Ti2SbS6 (C2/m) was studied in r2SCAN+rVV10, where its net magnetization equals 0.00 μ_B/atom.